Computed values

formula; case; functional; normal translational energy of TiO at t = 109.96 fs [eV]; normal translational energy of TiO at t = 139.62 fs [eV]
initially bare TiN(100), then modified (N replaced by O: 1.4 per nm²); recoil ejection of TiO from the surface, kick along the outward normal to the group TiO as a whole with ligands that it shared with its neighbours, which has 4 Ti-N and 4 O-Ti bonds to the surface and whose Ti lies 0.20 Å below the highest atom, 0.71 nm² cell at 0 K, one trajectory after a recoil of 11.17 eV; r²SCAN molecular dynamics; 1.01; 0.80